Within r2SCAN+rVV10 shifted to the HSE06 gap, MgGdRbTe3 (Cmcm) is found to have a refractive index n along [100] at λ = 589 nm of 2.77, a refractive index n along [010] at λ = 589 nm of 2.53 and a real part of the refractive index for E ∥ c at 589 nm of 2.69.

K3HgN5O11 (Pnma) was studied in r2SCAN shifted to the HSE06 gap, where its refractive index n along [100] at λ = 589 nm equals 1.67, its refractive index n along [010] at λ = 589 nm equals 1.75 and its real part of the refractive index for E ∥ c at 589 nm equals 1.74.

Within r2SCAN+rVV10 shifted to the HSE06 gap, C10H22MgN4O16P4 (P-1) is found to have a n_∞ of 1.63, an ε_inf of 2.67, a refractive index at a wavelength of 589 nm of 1.65, a long-wavelength refractive-index anisotropy of 0.129, a Δn at 589 nm of 0.137 and a V-number of 54.

Rh5VNb2 (Pbam) was studied in r2SCAN, where its density of electronic states at ε_F equals 0.50 per eV per atom.

Within r2SCAN, CuRhFe (P4/nmm) is found to have an interband ε_2 at 0.5 eV of 35, an interband ε_2 at 0.75 eV of 26, an interband ε_2 at 1 eV of 33, an interband ε_2 at 1.25 eV of 39, an interband ε_2 at 1.5 eV of 42 and an interband ε_2 at 2 eV of 27.

CuFeRhO4 (C2221) was studied in r2SCAN+U, where its electron band mass equals 4.00 m0.

Ga4Pt2PdSr (R-3m) was studied in r2SCAN, where its L* equals 82, its CIELAB a* equals -4, its b* equals 20 and its CIELAB chroma equals 21.

Within r2SCAN, Ga2Ca3Ge4O14 (C2) is found to have a mean Bader charge on calcium atoms of 1.66 e, a mean Bader charge on gallium atoms of 1.97 e, a mean Bader charge on germanium atoms of 2.46 e and a mean Bader charge on oxygen atoms of -1.34 e.

Within r2SCAN, Pd3InSb2 (Cmcm) is found to have a stiffness matrix element C11 of 149 GPa, a stiffness matrix element C12 of 102 GPa, a stiffness matrix element C13 of 98.4 GPa, a stiffness matrix element C22 of 141 GPa, a stiffness matrix element C23 of 97.4 GPa and a stiffness matrix element C33 of 151 GPa.

Within r2SCAN+rVV10, Sn3SrSb4 (Pnma) is found to have a zz component of the Sr electric-field-gradient tensor in its principal axis system of -0.81 ×10²¹ V/m², an EFG asymmetry parameter η at the Sr site of 0.51, a magnitude of C_Q(Sr) of 5.97 MHz and a maximum strontium nuclear quadrupole resonance (NQR) frequency of 0.974 MHz.

Within r2SCAN, Rb2PbO6H6 (R-3) is found to have a formation energy of -1.26 eV per atom.

Ga4PdRh2Ca (R-3m) was studied in r2SCAN, where its atomic volume equals 17.1 Å³/atom.

Within HSE06, Ti2UNa3S6 (C2/m) is found to have a calculated smallest direct band-gap energy E_g,dir of 1.06 eV.

C8H2O3Cl2 (C2/c) was studied in r2SCAN+rVV10, where its magnitude of C_Q(Cl) equals 73.0 MHz and its maximum chlorine nuclear quadrupole resonance (NQR) frequency equals 36.8 MHz.

Within r2SCAN+rVV10, N2H8ReF6 (P-3m1) is found to have a m_h (∥ ab) of 20 m0.

Within r2SCAN, Co6Fe (R-3) is found to have a formation energy of -0.05 eV per atom.